Computed values

- gas-phase dissociative ionization e⁻ + AlH3(SMe2) → AlH3 + Me2S⁺ + 2 e⁻: CCSD(T)//ωB97X-D3(BJ) (remark: not checked against measurements) thermodynamic threshold (T = 0 K) 9.53 eV